First-principles data

gaseous BMeBr⁺, singlet, cation of: bromo(methyl)boron by ωB97X-D3(BJ) -> ZPE correction 1.083 eV, lowest harmonic wavenumber ν̃_min 275 cm⁻¹, highest harmonic frequency ω$_{max}$ 3117 cm⁻¹
gaseous FeCl2(CO)⁻, quartet, anion of: carbonyldichloroiron by ωB97X-D3(BJ) -> ZPE correction 0.253 eV, lowest harmonic wavenumber ν̃_min 52 cm⁻¹, highest harmonic frequency ω$_{max}$ 2017 cm⁻¹